Relaxed structures from a DFT study of O2 adsorbed on GaN(10-10), with one NH2 on each top Ga and one H on each top N

They can include metastable forms and reference structures, such as a clean host or a free molecule. Learned potentials proposed many of the starting structures, and made any amorphous part.

A slab (Ga48H36N60O2, net moment 2 μB), relaxed in r2SCAN+rVV10 with the first 72 atoms held:
146
Lattice="10.8451 0 0 -4.9375 9.0948 0 0 0 31" pbc="T T F"
H 2.153 0.94 5
H 4.947 2.454 5.001
H 7.739 3.969 5
H -0.313 5.485 5.001
H 2.476 7.003 5
H 5.271 8.517 5.001
H 4.32 0.944 5.148
H 7.113 2.458 5.148
H -0.94 3.975 5.149
H 1.854 5.49 5.149
H 4.644 7.007 5.148
H -3.407 8.523 5.148
N 1.445 0.383 5.471
N 4.237 1.899 5.471
N 7.03 3.414 5.471
N -1.023 4.93 5.472
N 1.769 6.446 5.472
N 4.561 7.962 5.471
H 8.385 1.216 6.479
H 0.332 2.733 6.479
H 3.125 4.248 6.479
H 5.918 5.764 6.479
H -2.135 7.279 6.479
H 0.656 8.796 6.479
Ga 1.394 0.711 7.309
Ga 4.186 2.227 7.309
Ga 6.979 3.743 7.309
Ga -1.074 5.258 7.309
Ga 1.718 6.775 7.31
Ga 4.51 8.29 7.309
N 8.537 0.934 7.448
N 0.484 2.45 7.448
N 3.276 3.966 7.448
N 6.068 5.481 7.448
N -1.985 6.997 7.448
N 0.807 8.513 7.448
Ga 6.809 0.778 8.312
N 3.084 0.95 8.274
Ga -1.244 2.294 8.312
N 5.876 2.466 8.274
Ga 1.548 3.81 8.312
N 8.668 3.982 8.274
Ga 4.341 5.326 8.312
N 0.615 5.498 8.275
Ga -3.712 6.841 8.312
N 3.407 7.013 8.274
Ga -0.92 8.357 8.312
N 6.199 8.529 8.274
N 7.122 0.198 10.128
Ga 2.789 1.514 10.105
N -0.93 1.714 10.127
Ga 5.582 3.03 10.106
N 1.862 3.23 10.127
Ga 8.374 4.546 10.106
N 4.654 4.745 10.127
Ga 0.321 6.062 10.106
N -3.399 6.261 10.127
Ga 3.113 7.577 10.106
N -0.607 7.777 10.128
Ga 5.905 9.093 10.105
Ga 5.421 0.001 11.048
N 1.697 0.198 11.031
Ga 8.213 1.517 11.047
N 4.489 1.714 11.031
Ga 0.16 3.033 11.048
N 7.282 3.229 11.032
Ga 2.952 4.549 11.048
N -0.771 4.745 11.031
Ga 5.745 6.064 11.048
N 2.021 6.261 11.031
Ga -2.309 7.58 11.048
N 4.813 7.777 11.031
Ga 1.394 0.759 12.863
N 8.516 0.955 12.876
Ga 4.187 2.275 12.863
N 0.463 2.471 12.876
Ga 6.979 3.791 12.863
N 3.256 3.987 12.877
Ga -1.074 5.307 12.863
N 6.048 5.502 12.877
Ga 1.718 6.823 12.864
N -2.005 7.018 12.876
Ga 4.51 8.338 12.864
N 0.787 8.534 12.877
Ga 6.816 0.756 13.799
N 3.096 0.955 13.784
Ga 9.608 2.272 13.798
N 5.889 2.471 13.784
Ga 1.555 3.788 13.799
N -2.164 3.987 13.784
Ga 4.347 5.304 13.799
N 0.628 5.503 13.786
Ga 7.139 6.82 13.799
N 3.42 7.019 13.787
Ga -0.913 8.335 13.799
N -4.633 8.535 13.786
Ga -0.009 0.017 15.605
N 7.113 0.194 15.627
Ga 2.783 1.534 15.602
N 9.905 1.71 15.626
Ga 5.575 3.05 15.601
N 1.851 3.226 15.626
Ga -2.477 4.566 15.602
N 4.643 4.743 15.627
Ga 0.316 6.081 15.605
N 7.436 6.259 15.627
Ga 3.107 7.596 15.607
N -0.616 7.773 15.626
N 1.718 0.174 16.483
N 4.509 1.691 16.479
N 7.301 3.208 16.478
N -0.751 4.721 16.483
N 2.041 6.236 16.487
N 4.834 7.752 16.487
Ga 8.218 1.482 16.585
Ga 0.165 2.994 16.588
Ga 2.958 4.508 16.591
Ga 5.751 6.025 16.589
Ga -2.302 7.542 16.589
Ga 0.488 9.06 16.587
H 1.539 0.546 17.422
H 4.33 2.063 17.418
H 7.122 3.578 17.418
H -0.93 5.09 17.422
H 1.863 6.604 17.427
H 4.653 8.121 17.426
N 8.518 0.836 18.332
N 0.472 2.335 18.33
N 3.269 3.828 18.323
N 6.071 5.358 18.327
N -1.991 6.887 18.331
N 0.789 8.415 18.334
H 7.793 0.166 18.579
H -0.245 1.656 18.581
H 2.553 3.144 18.564
H 5.352 4.683 18.581
H -2.698 6.197 18.58
H 0.083 7.723 18.582
H 5.693 0.033 19.056
H 8.501 1.553 19.05
H 0.458 3.045 19.054
H 3.258 4.526 19.058
H 6.062 6.067 19.052
H -2.018 7.597 19.056
O 3.45 6.903 19.607
O 3.353 7.394 20.705

A slab (Ga48H36N60O2, net moment 2 μB), relaxed in r2SCAN+rVV10 with the first 72 atoms held:
146
Lattice="10.8451 0 0 -4.9375 9.0948 0 0 0 31" pbc="T T F"
H 2.153 0.94 5
H 4.947 2.454 5.001
H 7.739 3.969 5
H -0.313 5.485 5.001
H 2.476 7.003 5
H 5.271 8.517 5.001
H 4.32 0.944 5.148
H 7.113 2.458 5.148
H -0.94 3.975 5.149
H 1.854 5.49 5.149
H 4.644 7.007 5.148
H -3.407 8.523 5.148
N 1.445 0.383 5.471
N 4.237 1.899 5.471
N 7.03 3.414 5.471
N -1.023 4.93 5.472
N 1.769 6.446 5.472
N 4.561 7.962 5.471
H 8.385 1.216 6.479
H 0.332 2.733 6.479
H 3.125 4.248 6.479
H 5.918 5.764 6.479
H -2.135 7.279 6.479
H 0.656 8.796 6.479
Ga 1.394 0.711 7.309
Ga 4.186 2.227 7.309
Ga 6.979 3.743 7.309
Ga -1.074 5.258 7.309
Ga 1.718 6.775 7.31
Ga 4.51 8.29 7.309
N 8.537 0.934 7.448
N 0.484 2.45 7.448
N 3.276 3.966 7.448
N 6.068 5.481 7.448
N -1.985 6.997 7.448
N 0.807 8.513 7.448
Ga 6.809 0.778 8.312
N 3.084 0.95 8.274
Ga -1.244 2.294 8.312
N 5.876 2.466 8.274
Ga 1.548 3.81 8.312
N 8.668 3.982 8.274
Ga 4.341 5.326 8.312
N 0.615 5.498 8.275
Ga -3.712 6.841 8.312
N 3.407 7.013 8.274
Ga -0.92 8.357 8.312
N 6.199 8.529 8.274
N 7.122 0.198 10.128
Ga 2.789 1.514 10.105
N -0.93 1.714 10.127
Ga 5.582 3.03 10.106
N 1.862 3.23 10.127
Ga 8.374 4.546 10.106
N 4.654 4.745 10.127
Ga 0.321 6.062 10.106
N -3.399 6.261 10.127
Ga 3.113 7.577 10.106
N -0.607 7.777 10.128
Ga 5.905 9.093 10.105
Ga 5.421 0.001 11.048
N 1.697 0.198 11.031
Ga 8.213 1.517 11.047
N 4.489 1.714 11.031
Ga 0.16 3.033 11.048
N 7.282 3.229 11.032
Ga 2.952 4.549 11.048
N -0.771 4.745 11.031
Ga 5.745 6.064 11.048
N 2.021 6.261 11.031
Ga -2.309 7.58 11.048
N 4.813 7.777 11.031
Ga 1.395 0.76 12.863
N 8.516 0.955 12.876
Ga 4.187 2.275 12.864
N 0.463 2.47 12.876
Ga 6.979 3.791 12.864
N 3.256 3.986 12.876
Ga -1.074 5.306 12.863
N 6.048 5.502 12.877
Ga 1.718 6.822 12.863
N -2.005 7.018 12.876
Ga 4.51 8.339 12.863
N 0.787 8.534 12.877
Ga 6.816 0.757 13.799
N 3.097 0.956 13.786
Ga 9.608 2.272 13.798
N 5.888 2.472 13.787
Ga 1.555 3.788 13.799
N -2.165 3.987 13.786
Ga 4.348 5.303 13.799
N 0.628 5.503 13.784
Ga 7.14 6.819 13.798
N 3.42 7.019 13.784
Ga -0.914 8.335 13.799
N -4.633 8.535 13.784
Ga -0.008 0.019 15.602
N 7.112 0.195 15.627
Ga 2.784 1.533 15.605
N 9.905 1.711 15.626
Ga 5.576 3.048 15.607
N 1.853 3.226 15.626
Ga -2.478 4.564 15.605
N 4.644 4.741 15.627
Ga 0.314 6.081 15.602
N 7.436 6.257 15.626
Ga 3.106 7.598 15.601
N -0.618 7.773 15.626
N 1.717 0.174 16.483
N 4.51 1.688 16.487
N 7.302 3.205 16.487
N -0.751 4.721 16.483
N 2.041 6.238 16.479
N 4.832 7.755 16.478
Ga 8.22 1.477 16.589
Ga 0.167 2.994 16.589
Ga 2.956 4.512 16.587
Ga 5.749 6.029 16.585
Ga -2.304 7.541 16.588
Ga 0.49 9.055 16.59
H 1.539 0.543 17.422
H 4.332 2.057 17.428
H 7.121 3.573 17.427
H -0.93 5.093 17.422
H 1.861 6.611 17.418
H 4.654 8.125 17.418
N 8.54 0.81 18.326
N 0.478 2.34 18.331
N 3.258 3.867 18.334
N 6.05 5.383 18.332
N -1.996 6.883 18.33
N 0.801 8.375 18.323
H 7.821 0.135 18.581
H -0.229 1.65 18.58
H 2.552 3.176 18.582
H 5.323 4.713 18.579
H -2.713 6.204 18.581
H 0.084 7.692 18.564
H 8.531 1.519 19.052
H 0.451 3.05 19.055
H 3.225 4.58 19.055
H 6.034 6.099 19.05
H -2.01 7.593 19.055
H 0.789 9.073 19.058
O 5.921 2.356 19.62
O 5.795 2.865 20.707

A slab (Ga48H36N60O2, net moment 2 μB), relaxed in r2SCAN+rVV10 with the first 72 atoms held:
146
Lattice="10.8451 0 0 -4.9375 9.0948 0 0 0 31" pbc="T T F"
H 2.153 0.94 5
H 4.947 2.454 5.001
H 7.739 3.969 5
H -0.313 5.485 5.001
H 2.476 7.003 5
H 5.271 8.517 5.001
H 4.32 0.944 5.148
H 7.113 2.458 5.148
H -0.94 3.975 5.149
H 1.854 5.49 5.149
H 4.644 7.007 5.148
H -3.407 8.523 5.148
N 1.445 0.383 5.471
N 4.237 1.899 5.471
N 7.03 3.414 5.471
N -1.023 4.93 5.472
N 1.769 6.446 5.472
N 4.561 7.962 5.471
H 8.385 1.216 6.479
H 0.332 2.733 6.479
H 3.125 4.248 6.479
H 5.918 5.764 6.479
H -2.135 7.279 6.479
H 0.656 8.796 6.479
Ga 1.394 0.711 7.309
Ga 4.186 2.227 7.309
Ga 6.979 3.743 7.309
Ga -1.074 5.258 7.309
Ga 1.718 6.775 7.31
Ga 4.51 8.29 7.309
N 8.537 0.934 7.448
N 0.484 2.45 7.448
N 3.276 3.966 7.448
N 6.068 5.481 7.448
N -1.985 6.997 7.448
N 0.807 8.513 7.448
Ga 6.809 0.778 8.312
N 3.084 0.95 8.274
Ga -1.244 2.294 8.312
N 5.876 2.466 8.274
Ga 1.548 3.81 8.312
N 8.668 3.982 8.274
Ga 4.341 5.326 8.312
N 0.615 5.498 8.275
Ga -3.712 6.841 8.312
N 3.407 7.013 8.274
Ga -0.92 8.357 8.312
N 6.199 8.529 8.274
N 7.122 0.198 10.128
Ga 2.789 1.514 10.105
N -0.93 1.714 10.127
Ga 5.582 3.03 10.106
N 1.862 3.23 10.127
Ga 8.374 4.546 10.106
N 4.654 4.745 10.127
Ga 0.321 6.062 10.106
N -3.399 6.261 10.127
Ga 3.113 7.577 10.106
N -0.607 7.777 10.128
Ga 5.905 9.093 10.105
Ga 5.421 0.001 11.048
N 1.697 0.198 11.031
Ga 8.213 1.517 11.047
N 4.489 1.714 11.031
Ga 0.16 3.033 11.048
N 7.282 3.229 11.032
Ga 2.952 4.549 11.048
N -0.771 4.745 11.031
Ga 5.745 6.064 11.048
N 2.021 6.261 11.031
Ga -2.309 7.58 11.048
N 4.813 7.777 11.031
Ga 1.395 0.76 12.863
N 8.516 0.955 12.876
Ga 4.187 2.275 12.863
N 0.463 2.47 12.876
Ga 6.979 3.791 12.864
N 3.256 3.986 12.876
Ga -1.074 5.306 12.863
N 6.048 5.502 12.877
Ga 1.718 6.822 12.863
N -2.005 7.018 12.876
Ga 4.511 8.339 12.863
N 0.787 8.534 12.877
Ga 6.816 0.757 13.799
N 3.097 0.956 13.786
Ga 9.608 2.272 13.798
N 5.888 2.472 13.787
Ga 1.556 3.788 13.799
N -2.165 3.987 13.786
Ga 4.348 5.303 13.799
N 0.628 5.503 13.784
Ga 7.14 6.819 13.798
N 3.42 7.019 13.784
Ga -0.914 8.335 13.799
N -4.633 8.535 13.784
Ga -0.008 0.019 15.602
N 7.112 0.196 15.627
Ga 2.784 1.533 15.604
N 9.905 1.711 15.626
Ga 5.576 3.049 15.607
N 1.853 3.226 15.626
Ga -2.477 4.564 15.605
N 4.644 4.741 15.627
Ga 0.314 6.081 15.602
N 7.436 6.257 15.626
Ga 3.106 7.598 15.601
N -0.618 7.773 15.626
N 1.717 0.174 16.483
N 4.51 1.688 16.487
N 7.302 3.205 16.487
N -0.751 4.721 16.483
N 2.041 6.238 16.479
N 4.832 7.755 16.478
Ga 8.22 1.477 16.589
Ga 0.167 2.995 16.588
Ga 2.956 4.512 16.587
Ga 5.749 6.029 16.585
Ga -2.303 7.541 16.588
Ga 0.49 9.055 16.59
H 1.539 0.543 17.422
H 4.332 2.057 17.427
H 7.121 3.573 17.426
H -0.93 5.093 17.422
H 1.861 6.611 17.418
H 4.654 8.125 17.418
N 8.541 0.811 18.326
N 0.478 2.34 18.331
N 3.259 3.867 18.334
N 6.05 5.382 18.332
N -1.996 6.883 18.33
N 0.8 8.376 18.323
H 7.821 0.136 18.582
H -0.229 1.65 18.58
H 2.553 3.175 18.581
H 5.324 4.713 18.579
H -2.713 6.204 18.581
H 0.085 7.692 18.565
H 8.533 1.52 19.051
H 0.452 3.05 19.055
H 3.225 4.58 19.055
H 6.033 6.099 19.05
H -2.01 7.593 19.055
H 0.788 9.074 19.058
O 5.921 2.354 19.614
O 5.822 2.864 20.704

A slab (Ga48H36N60O2, net moment 2 μB), relaxed in r2SCAN+rVV10 with the first 72 atoms held:
146
Lattice="10.8451 0 0 -4.9375 9.0948 0 0 0 31" pbc="T T F"
H 2.153 0.94 5
H 4.947 2.454 5.001
H 7.739 3.969 5
H -0.313 5.485 5.001
H 2.476 7.003 5
H 5.271 8.517 5.001
H 4.32 0.944 5.148
H 7.113 2.458 5.148
H -0.94 3.975 5.149
H 1.854 5.49 5.149
H 4.644 7.007 5.148
H -3.407 8.523 5.148
N 1.445 0.383 5.471
N 4.237 1.899 5.471
N 7.03 3.414 5.471
N -1.023 4.93 5.472
N 1.769 6.446 5.472
N 4.561 7.962 5.471
H 8.385 1.216 6.479
H 0.332 2.733 6.479
H 3.125 4.248 6.479
H 5.918 5.764 6.479
H -2.135 7.279 6.479
H 0.656 8.796 6.479
Ga 1.394 0.711 7.309
Ga 4.186 2.227 7.309
Ga 6.979 3.743 7.309
Ga -1.074 5.258 7.309
Ga 1.718 6.775 7.31
Ga 4.51 8.29 7.309
N 8.537 0.934 7.448
N 0.484 2.45 7.448
N 3.276 3.966 7.448
N 6.068 5.481 7.448
N -1.985 6.997 7.448
N 0.807 8.513 7.448
Ga 6.809 0.778 8.312
N 3.084 0.95 8.274
Ga -1.244 2.294 8.312
N 5.876 2.466 8.274
Ga 1.548 3.81 8.312
N 8.668 3.982 8.274
Ga 4.341 5.326 8.312
N 0.615 5.498 8.275
Ga -3.712 6.841 8.312
N 3.407 7.013 8.274
Ga -0.92 8.357 8.312
N 6.199 8.529 8.274
N 7.122 0.198 10.128
Ga 2.789 1.514 10.105
N -0.93 1.714 10.127
Ga 5.582 3.03 10.106
N 1.862 3.23 10.127
Ga 8.374 4.546 10.106
N 4.654 4.745 10.127
Ga 0.321 6.062 10.106
N -3.399 6.261 10.127
Ga 3.113 7.577 10.106
N -0.607 7.777 10.128
Ga 5.905 9.093 10.105
Ga 5.421 0.001 11.048
N 1.697 0.198 11.031
Ga 8.213 1.517 11.047
N 4.489 1.714 11.031
Ga 0.16 3.033 11.048
N 7.282 3.229 11.032
Ga 2.952 4.549 11.048
N -0.771 4.745 11.031
Ga 5.745 6.064 11.048
N 2.021 6.261 11.031
Ga -2.309 7.58 11.048
N 4.813 7.777 11.031
Ga 1.395 0.759 12.863
N 8.517 0.955 12.876
Ga 4.187 2.275 12.863
N 0.464 2.471 12.877
Ga 6.98 3.791 12.864
N 3.255 3.987 12.877
Ga -1.074 5.307 12.864
N 6.048 5.502 12.876
Ga 1.718 6.822 12.864
N -2.005 7.018 12.876
Ga 4.51 8.338 12.863
N 0.787 8.534 12.877
Ga 6.817 0.756 13.798
N 3.097 0.955 13.784
Ga 9.608 2.272 13.798
N 5.889 2.471 13.784
Ga 1.555 3.788 13.799
N -2.164 3.987 13.786
Ga 4.347 5.304 13.799
N 0.627 5.503 13.787
Ga 7.14 6.819 13.799
N 3.42 7.019 13.786
Ga -0.913 8.335 13.799
N -4.633 8.534 13.784
Ga -0.009 0.018 15.602
N 7.113 0.194 15.626
Ga 2.783 1.535 15.601
N 9.904 1.71 15.626
Ga 5.576 3.051 15.602
N 1.851 3.227 15.627
Ga -2.476 4.565 15.605
N 4.645 4.743 15.626
Ga 0.315 6.08 15.607
N 7.437 6.257 15.627
Ga 3.107 7.596 15.605
N -0.617 7.773 15.627
N 1.717 0.175 16.479
N 4.509 1.692 16.478
N 7.302 3.205 16.483
N -0.751 4.72 16.487
N 2.042 6.236 16.487
N 4.833 7.753 16.483
Ga 8.218 1.478 16.588
Ga 0.166 2.991 16.59
Ga 2.959 4.509 16.589
Ga 5.751 6.026 16.589
Ga -2.304 7.544 16.587
Ga 0.488 9.061 16.585
H 1.538 0.548 17.418
H 4.33 2.061 17.418
H 7.123 3.575 17.422
H -0.928 5.088 17.428
H 1.861 6.605 17.426
H 4.654 8.124 17.422
N 8.526 0.819 18.33
N 0.477 2.312 18.323
N 3.279 3.842 18.326
N 6.062 5.371 18.331
N -2.002 6.899 18.334
N 0.79 8.415 18.332
H 7.809 0.141 18.581
H -0.239 1.628 18.564
H 2.56 3.167 18.581
H 5.356 4.681 18.58
H -2.709 6.207 18.582
H 0.064 7.745 18.579
H 5.71 0.037 19.05
H 8.512 1.529 19.054
H 0.465 3.009 19.059
H 3.271 4.551 19.052
H 6.035 6.081 19.056
H -2.035 7.611 19.056
O 0.66 5.387 19.606
O 0.572 5.887 20.702

A slab (Ga48H36N60O2, net moment 2 μB), relaxed in r2SCAN+rVV10 with the first 72 atoms held:
146
Lattice="10.8451 0 0 -4.9375 9.0948 0 0 0 31" pbc="T T F"
H 2.153 0.94 5
H 4.947 2.454 5.001
H 7.739 3.969 5
H -0.313 5.485 5.001
H 2.476 7.003 5
H 5.271 8.517 5.001
H 4.32 0.944 5.148
H 7.113 2.458 5.148
H -0.94 3.975 5.149
H 1.854 5.49 5.149
H 4.644 7.007 5.148
H -3.407 8.523 5.148
N 1.445 0.383 5.471
N 4.237 1.899 5.471
N 7.03 3.414 5.471
N -1.023 4.93 5.472
N 1.769 6.446 5.472
N 4.561 7.962 5.471
H 8.385 1.216 6.479
H 0.332 2.733 6.479
H 3.125 4.248 6.479
H 5.918 5.764 6.479
H -2.135 7.279 6.479
H 0.656 8.796 6.479
Ga 1.394 0.711 7.309
Ga 4.186 2.227 7.309
Ga 6.979 3.743 7.309
Ga -1.074 5.258 7.309
Ga 1.718 6.775 7.31
Ga 4.51 8.29 7.309
N 8.537 0.934 7.448
N 0.484 2.45 7.448
N 3.276 3.966 7.448
N 6.068 5.481 7.448
N -1.985 6.997 7.448
N 0.807 8.513 7.448
Ga 6.809 0.778 8.312
N 3.084 0.95 8.274
Ga -1.244 2.294 8.312
N 5.876 2.466 8.274
Ga 1.548 3.81 8.312
N 8.668 3.982 8.274
Ga 4.341 5.326 8.312
N 0.615 5.498 8.275
Ga -3.712 6.841 8.312
N 3.407 7.013 8.274
Ga -0.92 8.357 8.312
N 6.199 8.529 8.274
N 7.122 0.198 10.128
Ga 2.789 1.514 10.105
N -0.93 1.714 10.127
Ga 5.582 3.03 10.106
N 1.862 3.23 10.127
Ga 8.374 4.546 10.106
N 4.654 4.745 10.127
Ga 0.321 6.062 10.106
N -3.399 6.261 10.127
Ga 3.113 7.577 10.106
N -0.607 7.777 10.128
Ga 5.905 9.093 10.105
Ga 5.421 0.001 11.048
N 1.697 0.198 11.031
Ga 8.213 1.517 11.047
N 4.489 1.714 11.031
Ga 0.16 3.033 11.048
N 7.282 3.229 11.032
Ga 2.952 4.549 11.048
N -0.771 4.745 11.031
Ga 5.745 6.064 11.048
N 2.021 6.261 11.031
Ga -2.309 7.58 11.048
N 4.813 7.777 11.031
Ga 1.395 0.759 12.863
N 8.517 0.955 12.876
Ga 4.187 2.275 12.863
N 0.464 2.471 12.877
Ga 6.98 3.791 12.864
N 3.255 3.986 12.877
Ga -1.074 5.307 12.864
N 6.048 5.502 12.876
Ga 1.718 6.822 12.864
N -2.005 7.018 12.876
Ga 4.51 8.338 12.863
N 0.787 8.534 12.877
Ga 6.817 0.756 13.798
N 3.097 0.955 13.784
Ga 9.608 2.272 13.799
N 5.889 2.471 13.784
Ga 1.555 3.788 13.799
N -2.164 3.987 13.786
Ga 4.347 5.304 13.798
N 0.627 5.503 13.787
Ga 7.14 6.819 13.799
N 3.42 7.019 13.786
Ga -0.913 8.335 13.799
N -4.633 8.534 13.784
Ga -0.009 0.018 15.602
N 7.113 0.194 15.626
Ga 2.783 1.534 15.601
N 9.904 1.71 15.626
Ga 5.576 3.051 15.602
N 1.851 3.227 15.627
Ga -2.476 4.565 15.605
N 4.644 4.743 15.626
Ga 0.315 6.08 15.607
N 7.437 6.257 15.627
Ga 3.107 7.596 15.605
N -0.617 7.773 15.627
N 1.717 0.175 16.479
N 4.509 1.692 16.478
N 7.302 3.205 16.483
N -0.751 4.72 16.487
N 2.042 6.236 16.487
N 4.833 7.753 16.483
Ga 8.218 1.478 16.588
Ga 0.166 2.992 16.591
Ga 2.959 4.509 16.589
Ga 5.751 6.026 16.589
Ga -2.304 7.544 16.587
Ga 0.488 9.06 16.585
H 1.538 0.548 17.418
H 4.33 2.061 17.418
H 7.123 3.575 17.422
H -0.928 5.088 17.428
H 1.861 6.605 17.426
H 4.654 8.124 17.422
N 8.525 0.82 18.33
N 0.477 2.311 18.323
N 3.279 3.843 18.327
N 6.062 5.371 18.331
N -2.003 6.899 18.334
N 0.789 8.414 18.332
H 7.809 0.14 18.581
H -0.239 1.629 18.565
H 2.561 3.166 18.581
H 5.355 4.681 18.58
H -2.708 6.207 18.582
H 0.063 7.744 18.579
H 5.71 0.035 19.05
H 8.511 1.53 19.054
H 0.468 3.009 19.058
H 3.269 4.551 19.052
H 6.036 6.08 19.056
H -2.037 7.612 19.056
O 0.656 5.384 19.613
O 0.563 5.895 20.702
